the product complex of the gas-phase silylation HfF4 + Si2H6 → Hf(SiH3)F3 + SiH3F, singlet
functional: ωB97X-D3(BJ)
entropy relative to the separated reactants at 298 K and 1 bar: -119.7 J/(mol K)
net charge of the first reactant fragment from Hirshfeld population analysis: -0.13 e

the reactant complex of the gas-phase protolysis MoOCl4 + (CH3)2NNH2 → MoO(CH3N(CH3)NH)Cl3 + HCl, singlet
functional: ωB97X-D3(BJ)
entropy relative to the separated reactants at 298 K and 1 bar: -189.2 J/(mol K)
net charge of the first reactant fragment from Hirshfeld population analysis: -0.56 e

intermediate of the gas-phase ligand exchange TaF5 + Al(N(CH3)2)3 → Ta(N(CH3)2)F4 + Al(N(CH3)2)2F, spin multiplicity 1, containing both the breaking and the forming bonds
functional: ωB97X-D3(BJ)
entropy relative to the separated reactants at 298 K and 1 bar: -182.0 J/(mol K)
net charge of the first reactant fragment from Hirshfeld population analysis: -0.07 e

pre-reaction complex of the gas-phase addition WOCl₄ + H₂O → W(OH)₂Cl₄, singlet state
functional: ωB97X-D3(BJ)
entropy relative to the separated reactants at 298 K and 1 bar: -123.0 J/(mol K)
net charge of the first reactant fragment from Hirshfeld population analysis: -0.18 e

reactant complex of the gas-phase abstraction Ru(C2H5)Cp(CO)2 + H → Ru(C2H4)Cp(CO)2 + H2, doublet spin state
functional: ωB97X-D3(BJ)
entropy relative to the separated reactants at 298 K and 1 bar: -65.6 J/(mol K)
net charge of the first reactant fragment from Hirshfeld population analysis: -0.02 e
sum of atomic spin populations over the first reactant: 0.03

reactant complex (RC) for the ligand-exchange reaction AlH(CH₃)₂ + SiH₂I₂ → Al(CH₃)₂I + SiH₃I in the gas phase, singlet state
functional: ωB97X-D3(BJ)
entropy relative to the separated reactants at 298 K and 1 bar: -159.5 J/(mol K)
net charge of the first reactant fragment from Hirshfeld population analysis: -0.18 e

post-reaction complex of the ligand exchange B(CH₃)₃ + AlCl₃ → BCl(CH₃)₂ + Al(CH₃)Cl₂ in the gas phase, singlet state
functional: ωB97X-D3(BJ)
entropy relative to the separated reactants at 298 K and 1 bar: -138.3 J/(mol K)
net charge of the first reactant fragment from Hirshfeld population analysis: 0.04 e

an intermediate of the gas-phase abstraction MoO2I2 + H → MoO2I + HI, doublet, with both the old and the new bonds
functional: ωB97X-D3(BJ)
entropy relative to the separated reactants at 298 K and 1 bar: -79.5 J/(mol K)
net charge of the first reactant fragment from Hirshfeld population analysis: -0.09 e
sum of atomic spin populations over the first reactant: 0.97